DFT results

Calculations on technetium on a lattice site in Si (charge 0, spin 1/2, about D2d symmetry, nucleus: Si with 4 Si at 2.35 to 2.36 Å, 3.86 Å from the atom with the most spin, mean of 4 alike) with r2SCAN on HSE06 geometries yield a Voronoi spin population of the atom of 0.024 electrons.